First-principles data

At the HSE06 ΔSCF on r²SCAN+rVV10 geometries level, a surface Hf atom (bonded to 5 O and N, and to O of the adsorbate; 1.1 Å below the adsorbate-free surface's top heavy atom) beside intact adsorbed hexafluoroacetylacetone (enol) on aminated monoclinic HfO₂(001) (bridging NH₂: 3.8 nm⁻², bridging OH: 3.8 nm⁻²) (0.95 nm⁻² coverage) (remark: its lab check passed, but had no case like this; the surface is metastable, as it has a lower form; its calibration, in a metal, may not carry over; at best metastable, as a reacted form is lower; a bond of the surface opens; less sure for a transition metal in a compound) shows a core-level Hf 4f7/2 binding energy (from the vacuum level of the adsorbate-free surface, calibrated to one measured line) of 20.67 eV.